First-principles data

Within rev-vdW-DF2, the band of the rock of CH3 bonded to N (mixed with the antisymmetric N-C stretch of CH3 bonded to N; the 4th highest in wavenumber of 4 such; 4 modes per cell) at the reacting site after the step O-H* + SiMe2(NMe2)2 → O-SiMe(NMe2)2* + CH4 on SiO2 (amorphous, surface OH: 4.1 nm⁻²) (simulation cell of 1.5 nm²) (remark: such values missed their lab check in r2SCAN+rVV10; one small patch, and a learned potential made the glass; the product may have lower forms) is found to have a harmonic wavenumber (intensity-weighted mean) of 1054 cm-1.
Within hybrid DFT (HSE06), a Zn-for-B substitution in cubic boron nitride (charge 0, spin 1/2, about C3v symmetry, nucleus: N with 4 B at 1.56 to 1.57 Å, 2.38 Å from the atom with the most spin, mean of 3 alike) is found to have an isotropic ¹⁴N hyperfine coupling a of 5.34 MHz, an axial ¹⁴N hyperfine coupling b (A∥ = a + 2b) of 3.45 MHz, a quadrupole coupling eQVzz/h of ¹⁴N of 0.38 MHz, a field-gradient asymmetry η of 0.15, a net spin on the atom (in its Voronoi cell) of 0.053 electrons and a net s spin on the atom (in its PAW sphere) of 0.003 electrons.
Ta_Hf in HfO2 in Pca21 (charge -2, spin 1/2, about C1 symmetry, nucleus: O with 1 Ta at 2.06 Å and 2 Hf at 2.12 to 2.13 Å, 2.06 Å from the atom with the most spin) was studied in r²SCAN on HSE06 geometries (remark: this charge is never the stable one; the electron may be partly the host's own), where its quadrupole coupling eQVzz/h of ¹⁷O equals 2.21 MHz and its net spin on the atom (in its Voronoi cell) equals 0.041 electrons.
Within DFT (r2SCAN), an In atom (bonded to 6 O; 3.46 Å from the defect) at interstitial H (charge -1; as H on metal; nearest metals Ga at 1.6 Å, Ga at 1.9 Å, Zn at 3.1 Å, In at 3.1 Å and Ga at 3.4 Å) in amorphous In-Ga-Zn oxide (In:Ga:Zn = 2:1:2) (remark: such values missed their lab check, which had only other elements; a learned potential made the glass; usually not the lowest form at this charge; includes a lasting rearrangement of the glass) is found to have a quadrupole coupling C_Q of ¹¹⁵In of 81 MHz and a field-gradient asymmetry η of 0.65.
Ir_Au in AuAl2 in Fm-3m was studied in optB86b-vdW on r²SCAN geometries (remark: not checked against measurements), where its solution energy (against bulk Ir and bulk Au) equals -1.10 eV.
polar orthorhombic (Pca21) ZrO2 with Al on 6.25% of the cation sites and W on 3.12% of the cation sites (stress-free, one quasi-random Zr29Al2WO64 cell, uniform polarization reversal with the polar and spacer layers swapping roles) was studied in DFT (r2SCAN) (remark: the same calculation in r2SCAN+rVV10 missed its lab check; real films switch at far lower fields), where its intrinsic coercive field from the path's steepest slope (forward) equals 4.3 MV/cm and its intrinsic coercive field from the path's steepest slope (backward) equals 3.3 MV/cm.
substitutionally Mo-doped Zn2SnO4 (P4122) (12.5% of Sn sites, 1.5×10²¹ cm⁻³) (neutral dopants arranged periodically, fixed undoped r2SCAN cell, without spin-orbit interaction) was studied in DFT (r2SCAN) (remark: not checked against measurements), where its computed mean energy of the majority-spin Mo d level in the gap (above the valence band edge) equals 1.79 eV, its computed bottom of the majority-spin Mo d level in the gap (above the valence band edge) equals 1.68 eV, its computed top of the majority-spin Mo d level in the gap (above the valence band edge) equals 1.89 eV, its filling of the majority-spin Mo d level in the gap equals 100 % and its share on Mo of the majority-spin Mo d level in the gap equals 73 %.
A Xe atom (bonded to Al of the surface) of reacted XeF2 (split into Xe (on Al) and 2 × F (on Al)) on bare AlN(10-10) (coverage 1.08 per nm²) was studied in r²SCAN+rVV10 (remark: other products may be lower), where its bond length Xe-Al (to the surface) equals 2.96 Å and its height above the adsorbate-free surface's top heavy atom equals 2.7 Å.
Sb on Si's site with added H near the interface of nitrided SiO2 on the polar faces of 4H-SiC (interface 1 of nitrided SiO2 on Si-face 4H-SiC (0001), 3.1 Å into the 4H-SiC) was studied in DFT (r2SCAN) (remark: one site in one model; its depth differs with its charge; not checked against measurements), where its binding energy (positive if bound) relative to a free H atom (charge +1 before and after) equals 1.92 eV, its binding energy (positive if bound) relative to a free H atom (charge 0 before and after) equals 3.70 eV, its binding energy (positive if bound) relative to a free H atom (Fermi level at the VBM of 4H-SiC) equals 2.57 eV, its binding energy (positive if bound) relative to a free H atom (Fermi level at mid-gap of 4H-SiC) equals 2.57 eV and its binding energy (positive if bound) relative to a free H atom (Fermi level at the CBM of 4H-SiC) equals 3.70 eV.
Within r²SCAN+rVV10, polar orthorhombic ZrO2 (space group Pca2_1) with 6.25% of the cations replaced by Ge and 6.25% by Ti (stress-free, one Zr28Ge2Ti2O64 SQS, monodomain, 1 = long axis, 3 = polarization direction with fluorite as the nonpolar reference) (remark: not checked against measurements; the polar phase is strongly distorted) is found to have a piezoelectric constant e33 of -2.23 C/m², a piezoelectric constant e31 of -1.67 C/m², a piezoelectric constant e32 of -1.85 C/m², a piezoelectric constant e15 of -0.27 C/m² and a piezoelectric constant e24 of 1.08 C/m².
Within r²SCAN+rVV10//rev-vdW-DF2, the reaction cyclo[CH2CH2CH2CHCHCH]* → chd* + H* on Si/Ti-terminated C54-TiSi2(131) (axes a < b < c) (chd: 1,3-cyclohexadiene) (remark: not checked against measurements) is found to have a reaction energy (each species adsorbed separately) of 0.14 eV.
Within r²SCAN+rVV10 on rescaled r²SCAN geometries, interstitial N in Mo3Si in Pm-3n (under 1 bar of N2, if no compound forms) (remark: not checked against measurements) is found to have a log10 of the solubility in N atoms per host atom (100 °C) of -34.5, a log10 of the solubility in N atoms per host atom (400 °C) of -20.8 and a log10 of the solubility in N atoms per host atom (800 °C) of -14.4.
H on NbSi2(10-12), Si-terminated and precovered with 9.8 H adatoms/nm² (A = 1.53 nm²) was studied in RPBE//rev-vdW-DF2 (remark: the same calculation in rev-vdW-DF2 missed its lab check on clean surfaces), where its formation energy (against H2(g)) equals -0.10 eV and its change in adsorption energy from the clean surface (positive if weaker) equals 0.22 eV.
Within BEEF-vdW on rescaled rev-vdW-DF2 geometries, inward diffusion of B at the Ru(10-10) surface (1.4 B atoms/nm², from its most stable site on the surface to that up to 2.15 Å deep) (remark: not checked against measurements) is found to have an overall barrier (without zero-point energy) of 1.37 eV.
Within PBEsol on HSE06 geometries, Rh on Hf's site in HfZrO4 in Pc (polar orthorhombic phase, Hf and Zr in alternate (001) planes, charge 0, spin 1/2, about C1 symmetry, nucleus: Zr with 7 O at 2.06 to 2.29 Å, 3.62 Å from the atom with the most spin) (remark: hardly checked against measurements for such a metal; the isotropic part is numerically unsure by about 3 MHz; the isotropic part lacks core polarization) is found to have an isotropic ⁹¹Zr hyperfine coupling a of -12.7 MHz.
Within DFT (r2SCAN), an H atom (neighbours In at 1.95 Å (which has 4 O), In at 2.07 Å (5 O), In at 2.08 Å (4 O), In at 2.43 Å (6 O); nearest O at 2.38 and 2.39 Å) at interstitial H (charge -1; as H on metal; nearest metals In at 2.0 Å, In at 2.1 Å, In at 2.1 Å, In at 2.4 Å and In at 4.0 Å) in amorphous In-Ga oxide (In:Ga = 3:1) (remark: such values missed their lab check, which had only other elements; a learned potential made the glass; usually not the lowest form at this charge; the sign means little, as η is near 1) is found to have a quadrupole coupling C_Q of ²H of -0.022 MHz and a field-gradient asymmetry η of 0.93.
The C-F pair (interstitial C and F off-centre on a vacant Ir site) in Ir in Fm-3m (pair at 1.33 Å in a cell of 108 lattice sites, bridged by 3 host atoms, 3 Ir in the first shell of C, 12 in that of F) was studied in DFT (r2SCAN) (remark: not checked against measurements; may include binding to the vacancy beside F; the interaction reaches far, so further shells and periodic images may matter), where its binding energy (positive if they attract) equals 1.272 eV.
An O atom (bonded to 1 Ga and 3 Zn; 2.52 Å from the defect) at an O vacancy with one H 4.2 Å away (charge -1; as H on metal; the missing O was bonded to 1 Ga and 3 Zn; the metals nearest to the vacant site are Zn at 1.4 Å, Zn at 1.4 Å, Zn at 1.6 Å, Zn at 3.4 Å and Zn at 3.4 Å) in a-InGaZnO (In:Ga:Zn = 1:3:6) was studied in LAK on r²SCAN geometries (remark: such values missed their lab check; a learned potential made the glass; metals trap two of the electrons, and in HSE06 such forms are almost never as stable as charge +1; the sign means little, as η is near 1), where its quadrupole coupling C_Q of ¹⁷O equals 3.15 MHz.
The Y_La-Ge_La complex in hexagonal La2O3 (in the q = -3 charge state) was studied in DFT (r2SCAN), where its Bader charge of O (mean over 2 atoms 3.4 Å from the defect's centre) equals -1.41 e, its Bader charge of O (one atom 3.6 Å from the defect's centre) equals -1.34 e, its Bader charge of O (one atom 3.8 Å from the defect's centre) equals -1.38 e, its Bader charge of O (one atom 4.0 Å from the defect's centre) equals -1.40 e, its Bader charge of O (one atom 4.1 Å from the defect's centre) equals -1.37 e and its Bader charge of O (one atom 4.5 Å from the defect's centre) equals -1.46 e.
Within collision-limit rate theory on r²SCAN-D4//ωB97X-D3(BJ), the gas-phase ligand exchange Hf(N(CH3)2)4 + Al(CH3)3 → Hf(N(CH3)2)3(CH3) + Al(N(CH3)2)(CH3)2 (remark: not checked against measurements; no saddle was found, and the real rate may be far lower; one step's saddle wasn't found in DFT; the pair may be trapped as a complex) is found to have a log10 of an upper bound on the rate constant in cm³ molecule⁻¹ s⁻¹ (100 °C, high-pressure limit) of -10.3, a log10 of an upper bound on the rate constant in cm³ molecule⁻¹ s⁻¹ (200 °C, high-pressure limit) of -10.1, a log10 of an upper bound on the rate constant in cm³ molecule⁻¹ s⁻¹ (300 °C, high-pressure limit) of -10.0 and a log10 of an upper bound on the rate constant in cm³ molecule⁻¹ s⁻¹ (400 °C, high-pressure limit) of -9.9.
Within hybrid DFT (HSE06), interstitial Ag in BiSbTe3 in P2/m (an ordered alloy) (remark: a lower state may be missing; this method missed its lab check) is found to have a highest stable charge of 1 e and a lowest stable charge of 0.00 e.
interstitial H near the interface of HfO2 on GaN(0001) (2.4 Å into the GaN from interface 2, the N face, (000-1), of GaN against HfO2, bonded to 1 N at charge +1, bonded to 3 Ga at charge -1, Fermi level at the VBM of GaN, against H2 molecules) was studied in DFT (r2SCAN) (remark: one site in one model; not checked against measurements), where its formation energy (charge 0) equals 2.75 eV and its formation energy (charge -1) equals 3.70 eV.
CaTiO3 in the perovskite structure with 1 Sr and 1 Hf substituting for Ca and Ti, respectively, per 8 f.u. (one quasi-random structure, cell and atomic positions fully optimized) was studied in DFT (PBEsol) (remark: not checked against measurements; the perovskite cell's tilts and polarity may come from its cation order), where its energy relative to 0.875 perovskite CaTiO3 + 0.125 perovskite SrHfO3 equals 55.2 meV per formula unit.
Within hybrid DFT (HSE06), Y on Al's site next to Zn on Al's site in α-Al2O3 in R-3c (charge +1, spin 1, about C1 symmetry, nucleus: Y with 8 O at 2.07 to 3.03 Å, part of the defect, 3.09 Å from the atom with the most spin) (remark: the isotropic part lacks core polarization) is found to have a principal ⁸⁹Y hyperfine value (smallest in size) of -3.96 MHz, a principal ⁸⁹Y hyperfine value (middle in size) of -4.02 MHz and a principal ⁸⁹Y hyperfine value (largest in size) of -8.73 MHz.
P_i migration in Pd in Fm-3m (P2 pressure of 1 bar, dilute limit assumed, compound phases excluded) was studied in PBEsol + harmonic transition-state theory on rescaled r²SCAN geometries and vibrations (remark: not checked against measurements; run without spin, though r2SCAN would give the crystal moments; beyond the dilute limit, so only a formal value), where its log10 of the permeability in atoms/(m s) (100 °C) equals 27.0, its log10 of the permeability in atoms/(m s) (400 °C) equals 23.1 and its log10 of the permeability in atoms/(m s) (800 °C) equals 21.3.
Gd_Al in Ga7AlAs8 in F-43m (atomically ordered alloy) was studied in hybrid DFT (HSE06), where its distance from the Gd atom to its nearest neighbour, As (charge 0) equals 2.69 Å and its displacement of the Gd atom from the lattice site (charge 0) equals 0.34 Å.
Within PBEsol on HSE06 geometries, Os_Ti in rutile TiO2 in P42/mnm (charge +1, spin 3/2, about D2h symmetry, nucleus: Ti with 6 O at 1.93 to 2.00 Å, 3.59 Å from the atom with the most spin, mean of 4 alike) (remark: not checked against measurements) is found to have a quadrupole coupling eQVzz/h of ⁴⁷Ti of -16.9 MHz.
Within r²SCAN+rVV10, a shorted capacitor of polar (Pca21) HfO2 (001) between Si-ended WSi2(001) electrodes (8 cation planes thick, tetragonal WSi2 strained to fit the film, abrupt single-domain model, polarization counted from cubic fluorite, polarized from bottom to top, with one O moved from the film's outermost layer into the electrode at the bottom interface, one per 52 Å², neutral cell, planes counted from the interface that the polarization points away from) (remark: not checked against measurements) is found to have a mean cation Bader charge in cation plane 1 of 2.50 e, a mean cation Bader charge in cation plane 2 of 2.66 e, a mean cation Bader charge in cation plane 3 of 2.66 e, a mean cation Bader charge in cation plane 4 of 2.66 e, a mean cation Bader charge in cation plane 5 of 2.66 e and a mean cation Bader charge in cation plane 6 of 2.66 e.
The reaction H(g) + CH3* → CH2* + H2(g) (abstraction by a radical) at a surface Si atom on 4H-SiC(0001), otherwise H-terminated (with an H-terminated Si neighbour, 0.98 nm² supercell) was studied in r²SCAN+rVV10, where its Bader charge of the reacting C atom at the transition state equals -0.84 e.
Within harmonic transition-state theory on r²SCAN+rVV10//rev-vdW-DF2, the formation of CH2CH2OH* and H* from CH3CH2OH* on the Rh(111) slab with Cp preadsorbed at a surface density of 1.9 nm⁻² (A = 1.57 nm²) (remark: the same calculation in rev-vdW-DF2 missed its lab check on clean surfaces' barriers; the slab's lower magnetic state isn't used) is found to have a log10 of the forward rate constant in s⁻¹ (200 °C) of 6.5, a log10 of the forward rate constant in s⁻¹ (300 °C) of 7.5, a log10 of the forward rate constant in s⁻¹ (400 °C) of 8.2 and a log10 of the backward rate constant in s⁻¹ (300 °C, per site at unit coverages) of 6.4.
Within r²SCAN+rVV10, a neutral Bi atom on Si's site in clean strained Si(001)-(2×1), ε∥ = +1.5% (surface supercell of 2.44 nm²) (remark: the reference's carrier lies at the surface, so it depends on that one's depth) is found to have a mean length of the Bi atom's bonds to the host (in the top atomic layer) of 2.72 Å, a mean length of the Bi atom's bonds to the host (in the second atomic layer) of 2.70 Å, a mean length of the Bi atom's bonds to the host (in the third atomic layer (between the dimer rows)) of 2.68 Å, a mean length of the Bi atom's bonds to the host (in the third atomic layer (under a dimer row)) of 2.85 Å, a mean length of the Bi atom's bonds to the host (in the fourth atomic layer (between the dimer rows)) of 2.67 Å and a mean length of the Bi atom's bonds to the host (in the fourth atomic layer (under a dimer row)) of 2.67 Å.
An ordered monolayer of the amine C4H11N (R-NH2 → RNH2*, R = butyl) on bare Ag(111) (4.63 molecules per nm², 1 per cell) was studied in r²SCAN+rVV10 on rev-vdW-DF2 geometries (remark: this kind of calculation missed its lab check; such changes were mostly too negative), where its change in work function on coating equals -2.39 eV.